| formula | symmetry | functional | AlN–GaN mixing energy (Fm-3m endmembers as reference) [meV/atom] |
|---|---|---|---|
| AlGa3N4 | Pm-3m | RPA@r2SCAN | 26.16 |